Computed values

With r²SCAN, we obtain for cubic ordered Al<sub>0.75</sub>Ga<sub>0.25</sub>N in P-43m, no. 215 a highest zone-centre vibration of the computed cell of 725.8 cm⁻¹ and an energy of mixing from AlN and GaN in the F-43m structure of 0.169 meV/atom.
Calculations on rhombohedral cesium lanthanum sulfide CsLaS<sub>2</sub> in R3m, no. 160 with r²SCAN yield a highest zone-centre vibration of the computed cell of 243.3 cm⁻¹.
With rVV10, we obtain for orthorhombic ordered ZnS<sub>0.75</sub>Te<sub>0.25</sub> in Pmm2, no. 25 a highest zone-centre vibration of the computed cell of 284.0 cm⁻¹.
Calculations on monoclinic ordered Ba<sub>0.5</sub>Ca<sub>0.5</sub>N<sub>6</sub> in Pm, no. 6 with HSEsol+SOC yield a highest zone-centre vibration of the computed cell of 2302 cm⁻¹.
Calculations on Ba3Ca3Sr2Ta4O18 in P-6 with r²SCAN yield a highest zone-centre vibration of the computed cell of 833.3 cm⁻¹.
Calculations on Sn2PtSeS5 in Cm with r2SCAN+rVV10 yield a highest zone-centre vibration of the computed cell of 331.4 cm⁻¹ and an energy of mixing from Sn2PtSe6 and Sn2PtS6 in the P-31m structure of 2.604 meV/atom.
Calculations on orthorhombic silver manganese zirconium selenide Ag<sub>2</sub>MnZrSe<sub>4</sub> in Fmm2, no. 42 with PET-OMat-S+D3(BJ) (machine-learned potential) yield a highest zone-centre vibration of the computed cell of 262.9 cm⁻¹.
With HSE06, we obtain for Mg2Cd3ZnO6 in C2 a highest zone-centre vibration of the computed cell of 636.5 cm⁻¹ and an energy of mixing from Mg5ZnO6 and Cd5ZnO6 in the P-4m2 structure of 5.047 meV/atom.
With PBEsol, we obtain for K2AgAs in Cmcm a highest zone-centre vibration of the computed cell of 228.3 cm⁻¹.
Calculations on orthorhombic ordered Sr<sub>2</sub>Sb<sub>0.5</sub>As<sub>0.5</sub> in Cmcm, no. 63 with r²SCAN yield a highest zone-centre vibration of the computed cell of 163.7 cm⁻¹ and an energy of mixing from Sr2Sb and Sr2As in the I4/mmm structure of 14.70 meV/atom.
With r2SCAN+rVV10, we obtain for FeF4 in Cmmm (+1.5% uniaxial strain along [100]) (remark: not the ground state) a highest zone-centre vibration of the computed cell of 793.5 cm⁻¹, a largest spin moment on one atom of 3.190 μB, an energy relative to the unstrained cell of 0.024 meV/atom and a uniaxial stress, positive in tension of -0.006 GPa.
With PBEsol, we obtain for tetragonal potassium calcium bismuth arsenide K<sub>2</sub>Ca<sub>2</sub>BiAs in P4mm, no. 99 a highest zone-centre vibration of the computed cell of 235.7 cm⁻¹ and an energy of mixing from KCaAs and KCaBi in the P4/nmm structure of 12.69 meV/atom.
With r²SCAN, we obtain for orthorhombic perovskite MgTiO<sub>3</sub> a highest zone-centre vibration of the computed cell of 793.1 cm⁻¹.
Calculations on orthorhombic Hf-Nb-Ni-Ga compound Hf<sub>2</sub>NbNi<sub>6</sub>Ga<sub>3</sub> in Immm, no. 71 with SevenNet-l3i5 (machine-learned potential) yield a highest zone-centre vibration of the computed cell of 208.0 cm⁻¹.
Calculations on IrAsSe in P213 with PBEsol yield a highest zone-centre vibration of the computed cell of 278.4 cm⁻¹.
With PET-MAD-S 1.6 (machine-learned potential), we obtain for Fr2BaSrF6 in Fm-3m a highest zone-centre vibration of the computed cell of 418.5 cm⁻¹.
Calculations on BeCd3Te4 in P-43m with r²SCAN yield a highest zone-centre vibration of the computed cell of 382.7 cm⁻¹.
Calculations on cubic CaGeO<sub>3</sub> perovskite in Pm-3m, no. 221 with r²SCAN yield a highest zone-centre vibration of the computed cell of 899.1 cm⁻¹.
Calculations on tetragonal zinc telluride ZnTe in I4/m, no. 87 with r²SCAN yield a highest zone-centre vibration of the computed cell of 207.0 cm⁻¹.
With rVV10, we obtain for monoclinic Ca<sub>4</sub>O<sub>4</sub>Br<sub>3</sub>Cl in Cm, no. 8 a highest zone-centre vibration of the computed cell of 810.9 cm⁻¹ and an energy of mixing from CaOCl and CaOBr in the C2/m structure of 0.928 meV/atom.
Calculations on rhombohedral nickel platinum fluoride NiPtF<sub>6</sub> in R-3, no. 148 with HSEsol yield a highest zone-centre vibration of the computed cell of 655.9 cm⁻¹ and a largest spin moment on one atom of 1.787 μB.
With r²SCAN, we obtain for monoclinic ordered Sn<sub>0.2</sub>Si<sub>0.8</sub> in C2/m, no. 12 a highest zone-centre vibration of the computed cell of 494.3 cm⁻¹.
Calculations on monoclinic ordered Sn<sub>0.5</sub>Si<sub>0.5</sub>P in Cm, no. 8 with r2SCAN+D3(BJ) yield a highest zone-centre vibration of the computed cell of 475.9 cm⁻¹ and an energy of mixing from SiP and SnP in the R3m structure of 30.45 meV/atom.
Calculations on monoclinic ordered MgSb<sub>1.5</sub>As<sub>0.5</sub> in C2, no. 5 with SevenNet-0 (machine-learned potential) yield a highest zone-centre vibration of the computed cell of 245.1 cm⁻¹ and an energy of mixing from MgAs2 and MgSb2 in the I4122 structure of -11.54 meV/atom.